Computed values

HSE with exact exchange tuned to Koopmans' condition for each design gives a hole in MgO at strains of 0% and −1% a self-localisation energy of 0.333 eV, a migration barrier of 0.0898 eV and an energy left behind after the hole's departure of 0.000 eV.
VASP (tuned hybrid, single points) gives an excess hole in strained zircon-phase HfSiO₄ (ε = 0%, −2%) a self-localisation energy of 0.429 eV, a migration barrier of 0.288 eV and an optical trap depth of 2.01 eV.
Our DFT code (PBEsol+U) gives h⁺ in SnO₂ (rutile) at +2% and −1% strain a self-localisation energy of 1.08 eV, a migration barrier of 0.497 eV and an optical trap depth of 2.56 eV.
Our DFT code (PBEsol with a tuned U) gives a hole in corundum In2O3 a self-localisation energy of 0.219 eV, a migration barrier of 0.309 eV and an optical trap depth of 1.45 eV.
Our DFT code (PBEsol+U) gives a hole in corundum Ga2O3 at strains of +1% and 0% a self-localisation energy of 1.11 eV, a migration barrier of 0.521 eV and an optical trap depth of 2.88 eV.
VASP (tuned hybrid, single points) predicts that a hole in corundum Al2O3 has a self-localisation energy of 0.780 eV, a migration barrier of 0.298 eV and an optical trap depth of 2.79 eV.